DFT results

According to HSE06, SnCa2Sr3S6 (space group #12) has a calculated band gap of 2.71 eV.